HSE06 on r²SCAN geometries run on am-Ga2O3, O atom (bonded to 3 Ga; 3.95 Å from the defect) (the lower in coupling of 2 such) at interstitial H (charge +1; as a hydroxyl; nearest metals Ga at 2.4 Å, Ga at 2.5 Å, Ga at 2.7 Å, Ga at 3.0 Å and Ga at 3.5 Å) (remark: such values missed their lab check; a learned potential made the glass; includes a lasting rearrangement of the glass; the sign means little, as η is near 1) finished: quadrupole coupling C_Q of ¹⁷O = -4.50 MHz
r2SCAN run on Al3Ti (I4/mmm), free-standing 0.75 nm diameter [001] nanowire, D022 structure, 24 atoms per repeat, as Al18Ti6 (remark: this method missed its lab check on elements' work functions; partly reconstructed from the ideal cut; magnetic here, unlike the bulk, perhaps spuriously; counted from a Fermi level inside its gap) finished: work function = 3.85 eV
r²SCAN+rVV10 run on isolated Al adatom on Au(111) under 3% biaxial tensile strain (remark: not checked against measurements; the adatom is metastable, as it's lower once it enters or rearranges the surface) finished: hopping diffusion barrier in the easiest direction = 0.139 eV, barrier for exchange with a surface atom = 0.077 eV
ωB97X-D3(BJ) run on gas-phase silylation TS for InF3 + SiH2Cl2 → In(SiHCl2)F2 + HF, on the singlet surface finished: In-F distance (breaking bond) = 2.16 Å, In-F Mayer bond order (breaking bond) = 0.39, H-Si distance (breaking bond) = 1.90 Å, H-Si Mayer bond order (breaking bond) = 0.42, In-Si distance (forming bond) = 2.82 Å, In-Si Mayer bond order (forming bond) = 0.35
r2SCAN run on a-In-Ga-O (cation ratio In:Ga = 2:1), O atom (bonded to 2 In and 2 Ga; 3.44 Å from the defect) at an O vacancy (charge 0; the missing O was bonded to 4 In; nearest metals In at 1.6 Å, In at 2.2 Å, In at 2.2 Å, In at 2.6 Å and In at 3.6 Å) (remark: not checked against measurements; a learned potential made the glass; with the core hole its sign may differ) finished: initial-state O 1s binding-energy shift (relative to its element's mean in the defect-free film) = 0.26 eV, initial-state O 1s binding-energy shift (relative to the same atom without the defect) = -0.12 eV
ωB97X-D3(BJ) run on gas-phase GeH4 activation by Ru(CO)4 through oxidative addition to yield RuH(GeH3)(CO)4 finished: reaction entropy at 298 K and 1 bar = -149.1 J/(mol K), zero-point contribution to the reaction enthalpy = 8.7 kJ/mol
harmonic transition-state theory on r²SCAN+rVV10//rev-vdW-DF2 run on H2O* → OH* + H* on Ir(211) at a MeCp precoverage of 1.6 nm⁻², slab cell with a surface area of 1.82 nm² (remark: the same calculation in rev-vdW-DF2 missed its lab check on clean surfaces' barriers; any barrier to entering the layer is left out) finished: log10 of the reaction probability per collision from the gas (300 °C, if the layer doesn't block it) = -0.4
r²SCAN+rVV10 run on wurtzite ZnO with Cd on 8.33% of the cation sites, (0001) film at +3% biaxial strain, one quasi-random Zn44Cd4O48 cell, uniform polarization reversal through the layered hexagonal structure (remark: not checked against measurements) finished: switching barrier = 105.9 meV per formula unit, energy of the reversed state relative to the start, with the dopants left in place = 0.0 meV per formula unit, spontaneous polarization (half the charge switched along c) = 69.5 μC/cm²
LC-ωPBE-D3(BJ)/SMD//B3LYP-D4 run on breaking of the Si–O bond in the SiO2 model compound Si(OSiH3)3-OSiH3 by HF combined with HCl under aqueous conditions, 3 additional explicit water molecules, 1 M preassociated etchant, associative pathway (remark: this method missed its lab check; the change with temperature is unreliable) finished: log10 of the Eyring rate per bond in s⁻¹ (80 °C, 1 mol/L of preassociated etchant) = 0.2
r²SCAN+rVV10 run on a-SiO2 functionalized with OH at 4.1 groups/nm², C atom (in a molecule with no bond to the surface; bonded to 3 H and C; one of 3 alike) of intact adsorbed tBuNH2, adsorbed at a surface density of 0.69 × 10¹⁴ per cm² (remark: one small patch, and a learned potential made the glass; the surface is metastable, as it has a lower form; at best metastable, as a reacted form is lower) finished: bond length C-H = 1.09 Å, bond length C-C = 1.52 Å, height above the adsorbate-free surface's top heavy atom = 0.0 Å
r²SCAN ΔSCF on r²SCAN+rVV10 geometries run on clean (0001) surface of β-Si3N4, F atom (bonded to C; F-C 1.31 Å) of intact adsorbed octafluorocyclobutane, adsorbed at a surface density of 0.67 × 10¹⁴ per cm² (remark: not checked against measurements; the surface is metastable, as it has a lower form; at best metastable, as a reacted form is lower) finished: core-level F 1s binding-energy shift (relative to F bonded to C in gaseous C4F8) = 0.00 eV, initial-state part of the F 1s shift (relative to F bonded to C in gaseous C4F8) = 1.31 eV, final-state (screening) part of the F 1s shift (relative to F bonded to C in gaseous C4F8) = -1.31 eV
rev-vdW-DF2 run on CH3C* → CH3* + C* on an Si-terminated (210) surface of HfSi, with the axis convention b < c < a (remark: not checked against measurements; the surface itself rearranges) finished: reaction energy (each species adsorbed separately) = 0.94 eV
B3LYP-D4/C-PCM run on second intermediate in the aqueous cleavage of the Zr-O bond of ZrF3-OSi(OH)3 (a cluster model of a silicate of Zr) by HF, 3 further explicit waters, etchant at 1 mol/L, a path on which the metal first binds the new group; at this point: with the bond whole and a new group other than water on the metal finished: Zr-O distance (bond to the leaving group) = 2.297 Å
LAK on r²SCAN geometries run on a-Ga-Zn-O (cation ratio Ga:Zn = 1:5), Ga atom (neighbours O at 1.83, 1.84, 1.85 and 1.90 Å; nearest metal Zn at 2.73 Å; 3.41 Å from the defect) at interstitial H (charge +1; as a hydroxyl; nearest metals Zn at 2.5 Å, Zn at 2.5 Å, Zn at 2.6 Å, Zn at 2.8 Å and Zn at 2.9 Å) (remark: such values missed their lab check; a learned potential made the glass; includes a lasting rearrangement of the glass) finished: quadrupole coupling C_Q of ⁷¹Ga = 18.0 MHz, field-gradient asymmetry η = 0.44
DD-PBE0 on r²SCAN geometries run on interstitial Mn atom in amorphous hydrogenated silicon nitride, a-SiN:H, containing 20 at.% H, mean of per-cell minimum-energy sites (remark: not checked against measurements; the glass is a bond-switching model; the guest binds to a flaw of the glass in some cells) finished: transition level above valence band (+3/+2) = 0.11 eV, transition level above valence band (+2/0) = 2.74 eV
optB86b-vdW on r²SCAN geometries run on TiB2 (titanium boride) (P6/mmm), Ca diffusion via vacancies, substitutional on the Ti site, paired with V_Ti (remark: not checked against measurements; may not be converged with the cell's size) finished: solute-vacancy binding energy (positive if they attract) = -0.26 eV
LDA on r²SCAN+rVV10 geometries run on metal-ferroelectric-metal stack of (111)-oriented Pca2_1 ZrO2 and Au(111) electrodes at zero bias, tFE = 6 cation layers, Au (fcc) strained to the FE, abrupt interfaces, single domain, P referenced to Fm-3m fluorite (remark: not checked against measurements; the electrode is strained by up to 6.8%; an electrode reconstructed) finished: out-of-plane electric field in the film (negative if it opposes the polarization) = -1.9 MV/cm
HSE06 run on cubic SrTiO3 (Pm-3m), interstitial Ar finished: distance from the Ar atom to its nearest neighbour, O (charge +2) = 2.41 Å
r²SCAN molecular dynamics run on GaP (F-43m), recoiling Ga atom, bonded to 4 P, 144-atom cell at 0 K, kicked along [-1 0.15 0.55], 46° from pointing at a bonded neighbour, on a line that passes 1.1 Å from the P atom 4.4 Å ahead, one trajectory after a recoil of 27.1 eV finished: kinetic energy of the struck atom (at 654.74 fs) = 0.05 eV, kinetic energy of the struck atom (at 978.23 fs) = 0.10 eV
HSE06 run on cassiterite (SnO2), O-site N adjacent to O-site N, charge +2, spin 1, about C1 symmetry, nucleus: Sn with 4 O at 1.94 to 2.08 Å and 2 N at 2.12 to 2.41 Å, 2.12 Å from the atom with the most spin finished: net spin on the atom (in its Voronoi cell) = 0.027 electrons, net s spin on the atom (in its PAW sphere) = 0.005 electrons, net p spin on the atom (in its PAW sphere) = 0.007 electrons, net d spin on the atom (in its PAW sphere) = 0.025 electrons, net f spin on the atom (in its PAW sphere) = 0.007 electrons
r2SCAN run on WN (tungsten nitride) (Pm-3m), W-site Sb, Δμi ≤ 0 and vacancy E_f ≥ 0 as the only bounds on the rich limits, no limits from other compounds (remark: not checked against measurements) finished: solution energy (W-rich, Sb from bulk Sb) = 5.16 eV, solution energy (N-rich, Sb from bulk Sb) = 4.20 eV
PBEsol on HSE06 geometries run on C (Fd-3m), B at a substitutional site adjacent to Al at a substitutional site, charge +1, spin 1/2, about Cs symmetry, nucleus: C with 4 C at 1.50 to 1.56 Å, 1.5 Å from the atom with the most spin, mean of 2 alike (remark: probably depends on the cell's size) finished: isotropic ¹³C hyperfine coupling a = -3.71 MHz, axial ¹³C hyperfine coupling b (A∥ = a + 2b) = 2.76 MHz, net spin on the atom (in its Voronoi cell) = 0.017 electrons
optB86b-vdW on r²SCAN geometries run on WSi2 (tungsten silicide) (I4/mmm), Sc diffusion via vacancies, substitutional on the W site, paired with V_W (remark: not checked against measurements; an upper bound; activation energies built on it missed their lab check) finished: migration barrier (within the (001) plane) = 6.42 eV, upper bound on the migration barrier (in all three dimensions) = 9.28 eV, top of the highest hop in which the guest moves (above the lowest guest-vacancy pair) = 3.82 eV
HSE06 run on ordered Hf0.5Zr0.5O2 (Pc), Zr-site La adjacent to Hf-site Ga, polar orthorhombic phase, Hf and Zr in alternate (001) planes, charge -1, spin 1/2, about C1 symmetry, nucleus: O with 1 Ga at 1.93 Å, 1 Zr at 2.10 Å, 1 O at 2.13 Å and 1 La at 2.43 Å, 2.13 Å from the atom with the most spin (remark: this charge is never the stable one; the sign means little, as η is near 1) finished: quadrupole coupling eQVzz/h of ¹⁷O = -6.40 MHz, field-gradient asymmetry η = 0.96